First-principles data

| compound | symmetry | functional | result |
|---|---|---|---|
| Ba2Mg15Al2 | R-3m | r2SCAN | nearest-neighbour Al–Al distance 2.78 Å; nearest-neighbour Mg–Mg distance 3.00 Å; distance between the nearest barium and aluminum atoms 3.71 Å |
| tetragonal CrRu$_{2}$Ir | P4/mmm | r2SCAN | distance between the nearest chromium and iridium atoms 2.67 Å; nearest-neighbour Ru–Ru distance 2.67 Å |
| monoclinic Co(SH)S | P2$_{1}$/m | r2SCAN+rVV10 | distance between the nearest hydrogen and sulfur atoms 1.39 Å; distance between the nearest cobalt and sulfur atoms 2.22 Å |
| rhombohedral Ta$_{2}$CrFe$_{3}$ | R$\bar{3}$m | r2SCAN | distance between the nearest chromium and iron atoms 2.42 Å; distance between the nearest tantalum and iron atoms 2.82 Å |
| Ba3Sn2Sb4 | C2/m | r2SCAN+rVV10 | nearest-neighbour Sb–Sb distance 2.92 Å; distance between the nearest tin and antimony atoms 2.92 Å; distance between the nearest barium and antimony atoms 3.54 Å |
| monoclinic Rb$_{3}$HoTm$_{2}$O$_{6}$ | C2/m | r2SCAN | distance between the nearest thulium and oxygen atoms 2.27 Å; distance between the nearest holmium and oxygen atoms 2.29 Å; distance between the nearest rubidium and oxygen atoms 2.89 Å |
| triclinic C$_{20}$H$_{8}$F$_{6}$O$_{6}$ | P$\bar{1}$ | r2SCAN+rVV10 | distance between the nearest carbon and hydrogen atoms 1.08 Å; distance between the nearest carbon and oxygen atoms 1.20 Å; nearest-neighbour C–C distance 1.21 Å; distance between the nearest carbon and fluorine atoms 1.34 Å |
| monoclinic C$_{20}$H$_{10}$F$_{6}$ | C2/c | r2SCAN+rVV10 | distance between the nearest carbon and hydrogen atoms 1.08 Å; distance between the nearest carbon and fluorine atoms 1.33 Å; nearest-neighbour C–C distance 1.37 Å |
| trigonal Bi$_{3}$AuSe$_{2}$ | P$\bar{3}$m1 | r2SCAN+rVV10 | distance between the nearest bismuth and gold atoms 2.85 Å; distance between the nearest bismuth and selenium atoms 2.86 Å |
| monoclinic Cs$_{3}$CaCe$_{2}$S$_{6}$ | C2/m | r2SCAN+rVV10 | distance between the nearest cerium and sulfur atoms 2.80 Å; distance between the nearest calcium and sulfur atoms 2.88 Å; distance between the nearest cesium and sulfur atoms 3.46 Å |
| monoclinic La$_{2}$AlSi | P2$_{1}$/m | r2SCAN | distance between the nearest aluminum and silicon atoms 2.58 Å; distance between the nearest lanthanum and silicon atoms 3.20 Å |
| CsLaIn2Br6 | R3 | r2SCAN+rVV10 | distance between the nearest lanthanum and bromine atoms 2.93 Å; distance between the nearest indium and bromine atoms 3.10 Å; distance between the nearest cesium and bromine atoms 3.47 Å |
| orthorhombic Ta$_{2}$AuZn | Cmm2 | r2SCAN | distance between the nearest gold and zinc atoms 2.71 Å; distance between the nearest tantalum and zinc atoms 2.77 Å; nearest-neighbour Ta–Ta distance 2.82 Å |
| LaZn5Al7 | Imm2 | r2SCAN | nearest-neighbour Zn–Zn distance 2.59 Å; nearest-neighbour Al–Al distance 2.64 Å; distance between the nearest zinc and aluminum atoms 2.66 Å; distance between the nearest lanthanum and aluminum atoms 3.24 Å |
| orthorhombic Pr$_{3}$TaO$_{7}$ | Cmcm | r2SCAN | distance between the nearest tantalum and oxygen atoms 1.99 Å; distance between the nearest praseodymium and oxygen atoms 2.33 Å |
| Pd8Pt2Te | C2/m | r2SCAN | nearest-neighbour Pd–Pd distance 2.74 Å; distance between the nearest palladium and platinum atoms 2.75 Å; distance between the nearest palladium and tellurium atoms 2.79 Å |